When a (110)-oriented film of ScCuSe2 (ca. 11 Å thick, in the ordered crystal's own setting, outermost Se sites occupied by S) is calculated with LDA, the electron affinity is 4.4 eV.
We ran PBEsol on the (11-20) surface of NaLi4NBr2 in #166 (9.5 Å slab) and found that its electron affinity is 2.2 eV.